Computed values

## pristine NiAl(110), reaction Mo(CO)6 → Mo(CO)5* + CO*, in-plane cell area 0.92 nm²
r2SCAN+rVV10 results
d$_{TS}$(Mo–C) of the bond cleaved in the reaction: 2.37 Å
lower bound on the magnitude of the imaginary vibrational frequency at the transition state: 107 cm-1
zero-point energy correction to the transition-state energy relative to the separated reactants: -0.02 eV